When rhombohedral Pt15Sc16GeO56 in R-3m, No. 166 is calculated with r²SCAN, the average volume per atom is 10.8 Å³/atom.